First-principles data

Al2Ga2AsSb3 (C2, #5); vdW-DF2; mean atomic volume: 31.1 Å³/atom
Al3AgTi2 (P63/mmc, #194); optB86b-vdW+SOC; average DOS within approximately ±0.4 eV of the Fermi level: 0.826 states/eV per atom; maximum local spin moment: 0.340 μB; largest absolute orbital contribution to an atom's magnetic moment: 0.004 μB
Lu2Te3 (R-3m); rev-vdW-DF2; optical absorption threshold at 10 per micron: 1.815 eV; reflectivity R(λ = 589 nm): 41.04 %; optical constant n at 589 nm: 3.883; absorption index k at 589 nm: 1.582; optical constant n at 193 nm: 1.548; absorption index k at 193 nm: 2.034
TaRuCo2 (I4/mmm); r2SCAN; length of lattice vector a: 3.707 angstrom; c-axis lattice parameter: 7.413 angstrom; ρ_calc: 13.04 g cm⁻³; mean nearest-neighbour distance: 2.621 angstrom; shortest Ru–neighbor distance in the first coordination shell: 2.621 angstrom; maximum first-shell Ru–neighbour separation r_max: 2.621 angstrom
CuMnYP2 (I-4m2, #119); vdW-DF (remark: not the ground state); average DOS within approximately ±0.2 eV of the Fermi level: 0.541 states/eV per atom; spin polarization near EF: -34.65 %; maximum local spin moment: 1.714 μB
NdMgPO (R-3m), -0.8% biaxial strain in the (11-20) plane; HSE06; net spin moment: 0.75 μB per atom
Re2Mo2S3Te5 (P3m1, #156), at 2 gigapascals; r²SCAN+rVV10; length of lattice vector a: 3.388 angstrom; c-axis lattice parameter: 26.00 angstrom; ρ_calc: 8.343 g cm⁻³; mean nearest-neighbour distance: 2.576 angstrom; shortest Te–neighbor distance in the first coordination shell: 2.678 angstrom; maximum first-shell Te–neighbour separation r_max: 2.707 angstrom
IrBa2N6 (Fm-3m, #225); MS-PBEl; average DOS within approximately ±0.2 eV of the Fermi level: 1.242 states/eV per atom